Calculated properties

Within rVV10, the tetragonal TiRh2Si(100) surface [I4/mmm] (7.8 Å thick) (remark: doubtful: it includes the strain energy of another functional's geometry) is found to have a γ_surf of 2.20 J m-2.